Within LDA, As2Ge2STe4 (#8) is found to have a volume of 26.2 Å³ per atom. Within PBE, CaMnSe3 (#87) (remark: not the ground state) is found to have a volume of 22.4 Å³ per atom.